Q: What does r2SCAN give for ScPdGa2 (Cmcm)?
A: The number of electrons in occupied 3d states per Sc atom is 1.8, the occupied Sc 3d band centre relative to E<sub>F</sub> is -1.94 eV, the number of electrons in occupied 4d states per Pd atom is 9.2, the occupied Pd 4d band centre relative to E<sub>F</sub> is -3.78 eV, the number of electrons in occupied 4s states per Ga atom is 1.1 and the occupied Ga 4s band centre relative to E<sub>F</sub> is -6.88 eV.